First-principles data

Rh(CH2CHCHCH2)Cp adsorbed on Rh(111); optB88-vdW//rev-vdW-DF2 (remark: the same calculation in rev-vdW-DF2 missed its lab check on binding energies; some starts fell apart, so it may be short-lived); harmonic free energy of adsorption at 10 Pa (200 °C): -1.49 eV; harmonic free energy of adsorption at 10 Pa (300 °C): -1.22 eV; harmonic free energy of adsorption at 10 Pa (400 °C): -0.94 eV
loss of one H atom from adsorbed CH3CH(CH3)NC(CH3)NC(CH2)CH3 to the Cu(111) surface, leaving CH3CH(CH2)NC(CH3)NC(CH2)CH3* and H*; optB88-vdW//rev-vdW-DF2 (remark: not checked against measurements); reaction energy (each species adsorbed separately): 0.77 eV
unsupported 2-cation-layer HfO2 (110) slab cleaved from the tetragonal P42/nmc phase, indices in the a, b, c = 3.6, 3.6, 5.2 Å setting, adsorbate-free, no symmetry breaking allowed; one-shot HSE06 on r²SCAN+rVV10 orbitals and geometries (remark: not checked against measurements; keeps its phase only while its symmetry is held; the k-mesh can miss a band edge); ionisation energy (mean of both faces): 6.89 eV; electron affinity (mean of both faces): 3.62 eV; calculated band gap (counting any surface states): 3.3 eV
reaction Al(N(CH3)2)* + H* → Al* + HN(CH3)2* on Al-terminated γ-TiAl(110); rev-vdW-DF2 (remark: this method puts whole depositions too far uphill); reaction energy (each species adsorbed separately): 0.83 eV
low-density amorphous structure of InGaZnO4 at 5.53 grams per cubic centimetre, O atom (bonded to 1 In, 1 Ga and 1 Zn; to 1 In, 1 Ga and 2 Zn without the defect; 1.64 Å from the defect) at interstitial H (charge +1; as a hydroxyl; nearest metals Zn at 2.4 Å, Zn at 2.5 Å, Zn at 2.7 Å, In at 3.1 Å and Ga at 3.4 Å); r2SCAN meta-GGA (remark: not checked against measurements; a learned potential made the glass; includes a lasting rearrangement of the glass; without the cell's charged background, about 0.2 eV higher per unit of positive charge; with the core hole its sign may differ); initial-state O 1s binding-energy shift (relative to its element's mean in the defect-free film): 0.03 eV; initial-state O 1s binding-energy shift (relative to the same atom without the defect): -0.36 eV
gas-phase reaction Si(CH3)3(NHSi(CH3)3) + Si(OH)3(Si(OH)3) → Si(CH3)3(Si(OH)3) + Si(CH3)3(NHSi(OH)3), second reactant: a molecular model of an oxygen vacancy, which is an Si-Si bond; surface modeled: silica; r²SCAN-D4//ωB97X-D3(BJ) (remark: not checked against measurements); reaction enthalpy at 298 K: -18.8 kJ/mol
second transition state in the aqueous cleavage of the Si-O bond of Si(OPO(OH)2)(OSiH3)2-OSiH3 (a cluster model of SiO2) by OH⁻, 3 further explicit waters, etchant at 1 mol/L, associative path; at this point: Si-O breaks and H transfer; B3LYP-D4/C-PCM; Si-O distance (bond to the leaving group): 1.896 Å; magnitude of the imaginary frequency: 694 cm-1
the gas-phase dissociative electron attachment e⁻ + nPrCOOH → CH3CH2CHC(O)OH⁻ + H, parent molecule: butyric acid; CCSD(T)//ωB97X-D3(BJ) (remark: not checked against measurements); thermochemical threshold energy at 0 K: 2.37 eV
methylated amorphous SiO2 with 2.8 × 10¹⁴ Si-CH3/cm² and 1.4 × 10¹⁴ OH/cm² (SiOCH model), reaction O-H* + Ru(tmm)(CO)3 → O-Ru(CO)3(tmm·H)* (Ru(tmm)(CO)3 = tricarbonyl(trimethylenemethane)ruthenium) at a full inhibitor layer of tris(dimethylamino)(methyl)silane (bound by SiMe(NMe2)3 + H* → SiC5H15N2* + C2H7N; 0.7 per nm²), 1.45 nm² supercell, gas pressure 10 Pa; transition-state theory on r²SCAN+rVV10 (remark: not checked against measurements; one patch of a glass that a learned potential made; the product can fall back, so it assumes a further step that takes 1 s; the slab may have a lower form; with estimated vibrations); log10 of the net rate per site in s⁻¹, ignoring competing reactions (150 °C): -18.6; log10 of the net rate per site in s⁻¹, ignoring competing reactions (250 °C): -17.7; log10 of the net rate per site in s⁻¹, ignoring competing reactions (350 °C): -17.1
La2Rh2Cd (No. 127), cell and coordinates from the r²SCAN meta-GGA; LAK + Boltzmann transport with a constant mean free path (remark: the same calculation in r2SCAN missed its lab check); ordinary weak-field Hall coefficient at 295 K (negative if electron-like) (field along a): -3.31 ×10⁻¹⁰ m³/C; ordinary weak-field Hall coefficient at 295 K (negative if electron-like) (field along c): -5.56 ×10⁻¹⁰ m³/C; ordinary weak-field Hall coefficient at 295 K (negative if electron-like) (averaged over directions): -4.06 ×10⁻¹⁰ m³/C
Sc_Al at the 180° (21-30) domain wall in wurtzite AlN, IDB*, 1 kink/2½ cells, kinks shift with the DW step, ε_biaxial = -2% ⊥ polar axis, q = 0, 1 defect/81 Å² of DW; PBEsol on r²SCAN+rVV10 geometries (remark: not checked against measurements); barrier for the wall to step through the defect (easier direction): 0.999 eV; barrier for the wall to step through the defect (harder direction): 1.013 eV; highest overall climb for the wall to pass the defect (easier direction): 1.249 eV; highest overall climb for the wall to pass the defect (harder direction): 1.264 eV; barrier for the same area of wall without the defect: 1.161 eV
amorphous In-Ga mixed oxide with a molar In-to-Ga ratio of 2:1, O atom (bonded to 3 In and 1 Ga; 2.44 Å from the defect) at interstitial H (charge +1; as a hydroxyl; nearest metals In at 2.5 Å, In at 2.6 Å, Ga at 2.6 Å, In at 2.6 Å and In at 2.7 Å); LAK on r²SCAN geometries (remark: such values missed their lab check; a learned potential made the glass); quadrupole coupling C_Q of ¹⁷O: 1.65 MHz
β-Si3N4(0001) with surface group densities of 6.0 nm⁻² (OH) and 6.0 nm⁻² (NH), tricarbonyl(trimethylenemethane)ruthenium adsorbed on a full inhibitor layer of bis(dimethylamino)dimethylsilane (bound by SiMe2(NMe2)2 + H* → SiC4H12N* + C2H7N; 2.0 per nm²), less one molecule per cell,, surface cell area 1.50 nm²; optB88-vdW//r²SCAN+rVV10 (remark: not checked against measurements; the slab has a lower form); molecular adsorption energy (negative if bound): -0.92 eV
[VO2(C4H4O6)(H2O)]⁻(aq), distorted trigonal bipyramidal, singlet, ligand bound by 1 alcohol O and 1 carboxyl O, protonated at alcohol O and carboxyl O; ligand, in any protonation state: L-tartrate; B3LYP-D4/C-PCM with no outer waters; bond length from V to the ligand's alcohol O: 1.903 Å; bond length from V to the ligand's carboxyl O: 1.974 Å; bond length from V to oxo: 1.626 Å; bond length from V to water: 2.126 Å
O-vacancy defect near the interface of an amorphous Al2O3 film on amorphous SiO2, 1.2 Å into the amorphous Al2O3 from interface 2, site bonded to 2 Al, E_F at the VBM of amorphous Al2O3, vs. O2 molecules; r2SCAN meta-GGA (remark: one site in one model; includes a wider rearrangement of the stack; not converged with the cell's size; a lower structure may be missing; not checked against measurements); formation energy (charge +2): 2.27 eV
amorphous In-Ga-Zn-O (In:Ga:Zn = 2:1:2), O atom (bonded to 2 In and 2 Zn at 1.92 to 2.20 Å), quenched, defect-free, sample ID 1; HSE06 on r²SCAN geometries (remark: such values missed their lab check; a learned potential made the glass); quadrupole coupling C_Q of ¹⁷O: 3.65 MHz
w-Al0.75Sc0.25N with 8.33% P on the anion sublattice, no applied stress, one SQS realization with cell contents Al36Sc12P4N44; HSE06 hybrid DFT; static permittivity perpendicular to c (at fixed strain): 9.86; static permittivity along c (at fixed strain): 13.82
the reaction CH3N* → CH3* + N* on Mo/N-terminated β-Mo2N(001); rev-vdW-DF2 (remark: this method missed its lab check); activation barrier from the adsorbed reactant: 1.03 eV
reaction Ru(Cp)* → Ru(cyclo[CCHCHCHCH])* + H* on Ru(0001) precovered with 3.9 O per nm², supercell area of 1.02 nm²; RPBE//rev-vdW-DF2 (remark: this method puts whole depositions too far uphill); reaction energy (each species adsorbed separately): 1.35 eV
bare anatase TiO2(101), ordered monolayer of the phosphonic acid C12H27O3P (R-PO(OH)2 → RPO3H* + H*, R = dodecyl, H* on a surface anion), 2.58 molecules per nm², 1 per cell; rev-vdW-DF2 (remark: this kind of calculation missed its lab check; such changes were mostly too negative); change in work function on coating (the step in the vacuum level, with no band bending): -1.36 eV
I_Nb defect 4.6 Å below the Nb(110) surface; r²SCAN+rVV10 on rescaled rev-vdW-DF2 geometries (remark: the same calculation in rev-vdW-DF2 missed its lab check on pure metals); substitution energy (I taken from gaseous HI minus ½ H2, Nb returned to solid Nb): 0.88 eV
reaction SiCl(NH2)3(g) + e⁻ → SiCl(NH2)2⁺(g) + NH2⁻(g) + e⁻; r²SCAN-D4//ωB97X-D3(BJ) (remark: not checked against measurements); thermochemical threshold energy at 0 K: 10.20 eV
wurtzite GaN with Sr on 12.5% of the cation sites and Hf on 12.5% of the cation sites, stress-free, one quasi-random Ga36Sr6Hf6N48 cell; HSE06 hybrid DFT (remark: the same calculation in r2SCAN+rVV10 missed its lab check); optical permittivity perpendicular to c: 5.46; optical permittivity along c: 5.57
Si(100)-(2×1), with one H on each dimer atom, reaction Si-H* + AlMe2Cl → Si-AlMeCl* + CH4 (ligand exchange on a hydrogen-ended surface), 1.18 nm² cell; RPBE//r²SCAN+rVV10 (remark: not checked against measurements); adsorption energy before reaction (negative if bound): 0.19 eV; reaction energy (from the separated reactants to the separated products): -0.36 eV; reaction energy (from the separated reactants to the adsorbed products, before desorption): -0.14 eV; desorption energy of the gaseous product: -0.22 eV
zinc-blende GaAs (No. 216), substitutional gold impurity at the gallium site, charge state -2, free-carrier scattering neglected, defect concentration 1 × 10²⁰ cm⁻³; HSE06 (partly with r²SCAN force constants) + T-matrix and Boltzmann transport (remark: the same calculation in r2SCAN missed its lab check on dopants that give free carriers; the defect's scattering is probably a little low; from a small supercell, whose images affect the defect strongly); mean phonon-defect scattering rate (0.5 THz): 0.073 ns⁻¹; mean phonon-defect scattering rate (1 THz): 7.1 ns⁻¹; mean phonon-defect scattering rate (1.5 THz): 62 ns⁻¹; mean phonon-defect scattering rate (2 THz): 38 ns⁻¹; mean phonon-defect scattering rate (3 THz): 61 ns⁻¹; mean phonon-defect scattering rate (4 THz): 14 ns⁻¹
a-Al2O3 (7.2 OH/nm²), reaction C4H12NOSi* + H* → C4H13NOSi at a full inhibitor layer of bis(dimethylamino)dimethylsilane (bound by SiMe2(NMe2)2 + H* → SiC4H12N* + C2H7N; 1.8 per nm²), surface cell area 1.11 nm²; transition-state theory on r²SCAN+rVV10 (remark: this method missed its lab check on layers' densities and losses; one patch of a glass that a learned potential made; the slab has a lower form); log10 of the net rate per site in s⁻¹, ignoring competing reactions (150 °C): -0.3; log10 of the net rate per site in s⁻¹, ignoring competing reactions (250 °C): 3.5; log10 of the net rate per site in s⁻¹, ignoring competing reactions (350 °C): 6.0; log10 of the net rate per site in s⁻¹, ignoring competing reactions (450 °C): 7.8
Co(CO)3 adsorbed on Al/Co-terminated CoAl(110); rev-vdW-DF2 (remark: this method missed its lab check); formation energy (against Co(s), CH4(g), H2O(g) and H2(g)): 3.40 eV
SrTiO3 (perovskite, 8 f.u. cell, 2 Sn in place of Ti), one quasi-random cell, stress-free, space group Cmc21; r²SCAN+rVV10 (remark: not checked against measurements; its symmetry isn't settled); mean bond length of Sr: 2.723 Å; shortest bond of Sr: 2.480 Å; effective coordination number of Sr: 10.6; largest displacement of Sr from its ideal site: 0.13 Å; mean bond length of Sn: 2.033 Å; shortest bond of Sn: 2.008 Å
bare TiN(100), tricarbonyl(2,3-dimethylbutadiene)ruthenium adsorbed, 1.16 nm² cell, gas at 10 Pa; transition-state theory on r²SCAN+rVV10 (remark: not checked against measurements); log10 of the equilibrium fractional coverage by the intact molecule, ignoring reactions (250 °C): -0.1
the gas-phase reaction AlMeCl2(PMe3) → AlMeCl2 + PMe3; a collision-limit estimate on CCSD(T)//PBE0-D3(BJ) (remark: not checked against measurements); log10 of an upper bound on the high-pressure rate constant in s⁻¹ (200 °C): 4.8; log10 of an upper bound on the high-pressure rate constant in s⁻¹ (300 °C): 7.2; log10 of an upper bound on the high-pressure rate constant in s⁻¹ (400 °C): 8.8
gaseous AlEt2, name: diethylaluminium; CCSD(T)//ωB97X-D3(BJ); adiabatic ionization energy: 6.07 eV
gaseous PF2Cl, name: chlorodifluorophosphine; ωB97X-D3(BJ); zero-point energy: 0.202 eV